Simulation summary

Compound & Symmetry & Method & Result \\
\hline
NbVFe & No. 74 & HSE06 & DOS near EF (about ±0.2 eV) 0.485 states/eV per atom; polycrystalline shear modulus in the Voigt-Reuss-Hill approximation 78.17 GPa; Young's modulus E in the Hill approximation 211.4 GPa; Hill-averaged Poisson ratio 0.352; longitudinal wave speed cL in a polycrystal 6.480 km s⁻¹; speed of sound (shear waves, polycrystal) 3.095 km s⁻¹ \\
ScNbCr₄ & No. 216 & LDA & DOS near EF (about ±0.2 eV) 0.563 states/eV per atom \\